Calculated properties

With rev-vdW-DF2//r2SCAN+rVV10, we obtain for the reaction O-H* + O-AlCl2* → (O)2AlCl* + HCl (later ligand exchange; following O-H* + AlCl3 → O-AlCl2* + HCl; the grafted Al is bonded to one O and one OH of the surface) on low-cristobalite SiO2(101) with 4.9 single silanol groups per square nanometre (1.63 nm² cell) (remark: not checked against measurements) a reaction energy including product desorption of 1.36 eV, a reaction energy to separated products at the most favourable site found of 1.28 eV, a reaction energy, final state = products on the surface before desorption of 1.15 eV and a desorption energy of the gas-phase product of 0.21 eV. With optB88-vdW//rev-vdW-DF2, we obtain for oxygen transfer to the surface (CO2* → CO* + O*) on tetragonal MoSi2(112) with Si termination and an initial O adatom density of 7.3 nm⁻² (1.24 nm² cell) (remark: not checked against measurements; the surface itself rearranges; the layer rearranges into a lower form than its reference; the layer has a lower arrangement that the search missed; may include a further rebuilding of the surface) an energy change of the surface reaction, each species adsorbed on its own of -0.61 eV. Calculations on the reaction C4H7O* + H2 → butanal + H* at a full inhibitor layer of butanal (bound by butanal → C4H7O* + ½ H2; 4.0 per nm²) on bare W(110) slab (1.48 nm² cell) with r2SCAN+rVV10 (remark: this method missed its lab check on layers' densities and losses) yield an energy change of reaction from isolated reactants to adsorbed products of -1.06 eV, a reaction energy from the separated reactants to the separated products of 1.38 eV, a reaction energy including product desorption, relative to the separated reactants, with the surface annealed of 1.15 eV and an E_des of the gaseous product of 2.44 eV. Calculations on the reaction Ti(N(CH3)2)2(C2H5)Cl* → Ti(N(CH3)2)2Cl* + C2H5* on Al-terminated γ-TiAl(110) with RPBE//rev-vdW-DF2 (remark: this method puts whole depositions too far uphill) yield an energy change of the surface reaction, each species adsorbed on its own of -0.56 eV. Calculations on the reaction IiPr → C9H15N2* + H* (by C-H scission, with the H going to the surface's N; IiPr = 1,3-diisopropylimidazol-2-ylidene) on pristine TiN(100) (1.16 nm² cell) with RPBE//r2SCAN+rVV10 (remark: not checked against measurements) yield an energy change of reaction from isolated reactants to adsorbed products of 1.26 eV. Calculations on the reaction Ni(EtCp)* → Ni(cyclo[C(CHCH3)CHCHCHCH])* + H* on Al/Ni-terminated NiAl(110) with RPBE//rev-vdW-DF2 (remark: this method puts whole depositions too far uphill) yield an energy change of the surface reaction, each species adsorbed on its own of 0.87 eV. Calculations on the elementary step CCO* → C2* + O* on O-covered Ru(0001) with 13.8 preadsorbed O atoms per nm² (1.02 nm² cell) with RPBE//rev-vdW-DF2 (remark: not checked against measurements) yield an energy change of the surface reaction, each species adsorbed on its own of 4.19 eV. Calculations on CH3NH2(ads) → CH3NH(ads) + H(ads) on IrAl(110) with mixed Al/Ir termination with r2SCAN+rVV10//rev-vdW-DF2 (remark: not checked against measurements) yield an energy change of the surface reaction, each species adsorbed on its own of -0.14 eV. With rev-vdW-DF2, we obtain for the reaction SiCl4* → SiCl3* + Cl* on Ni/Si-terminated NiSi(010) (axes b < a < c) (remark: not checked against measurements) an energy change of the surface reaction, each species adsorbed on its own of -1.26 eV. Calculations on the reaction CO* → C* + O* on Al-terminated θ-CuAl2(001) with RPBE//rev-vdW-DF2 (remark: not checked against measurements) yield an energy change of the surface reaction, each species adsorbed on its own of -2.15 eV. Calculations on the reaction C6H6* → cyclo[CCHCHCHCHCH]* + H* on Si-terminated C54-TiSi2(111) with optB88-vdW//rev-vdW-DF2 (remark: not checked against measurements) yield an energy change of the surface reaction, each species adsorbed on its own of 0.07 eV. Calculations on the reaction SiH3F* → SiH2F* + H* on Si-terminated IrSi(011) (axes b < a < c) with rev-vdW-DF2 (remark: not checked against measurements) yield an energy change of the surface reaction, each species adsorbed on its own of -1.63 eV.